First-principles data

Experiment gives V2O5 (Pmmn) a bulk modulus of 50 GPa.
Task: estimate the r2SCAN+rVV10 result for shcherbinaite (V2O5).
Answer: K0 79 GPa

Task: estimate the r2SCAN result for the ordered HfGe0.5Si1.5 (013) surface in Amm2.
Answer: surface energy γ 1.51 J/m2

Q: What does r2SCAN give for the ordered Ba0.5Sr0.5ZrNbGeO (001) surface in P4/nmm?
A: The electron work function is 2.74 eV.

Q: What does r2SCAN give for a neutral O vacancy defect in Zn2As2O7 in P2_1/c (at the O-rich extreme)?
A: The defect formation enthalpy ΔHf is 2.14 eV.

Task: estimate the r2SCAN result for Hf6Ra2N9 in P2_1/c.
Answer: formation energy -1.70 eV/atom

Task: estimate the r2SCAN result for the IrGe2 (101) surface in P2/m.
Answer: surface energy γ 1.13 J/m2

Task: estimate the r2SCAN result for the In8Rh3Li5 (110) surface in Pm-3m.
Answer: r2SCAN energy change on adsorption of CO2 without dissociation -0.93 eV

Q: What does r2SCAN, against HSE06's band edges give for Si on V's site in AlV3O9 in C2/c?
A: The classical capture barrier is 0.56 eV and the E_peak of the acceptor emission is 1.32 eV.

Q: What does r2SCAN give for Cd2Na3SbO6 in C2/m?
A: The G is 50 GPa and the Young modulus is 127 GPa.

When ZnCO3 (phase not stated) is measured, the density is 4.4 g/cm³ (hexagonal).
Q: What does r2SCAN give for ZnCO3 in P3_121?
A: The ρ is 3.67 g/cm^3, the decomposition energy ΔEd (compound minus competing phases) is 39 meV/atom and the energy of cohesion is 5.06 eV/atom.

Task: estimate the r2SCAN result for CoMoP in P-62m.
Answer: V/N 12.0 Å^3/atom

Task: estimate the HSE06+D3 result for AlGeSe in R-3m.
Answer: calculated direct gap Eg^dir 1.49 eV, calculated E_gap with SO coupling 1.06 eV, ρ 4.25 g/cm^3 and decomposition energy ΔEd (compound minus competing phases) 15 meV/atom